Calculated properties

Within PBE, Sr$_{2}$CaO$_{3}$ (space group P$\bar{3}$m1, #164) (ε$_{biax}$ = -1.2% in the (0001) plane) is found to have an energy relative to the unstrained structure of 3.073 meV/atom and an average in-plane stress (tensile positive) of -2.354 GPa.
Within LDA, Ge$_{2}$N$_{2}$O (space group Cmc2$_{1}$, #36) ((001) biaxial strain, ε$_{∥}$ = +3%, ε$_{⊥}$ = 0) is found to have an energy relative to the unstrained structure of 15.10 meV/atom and an average in-plane stress (tensile positive) of 6.224 GPa.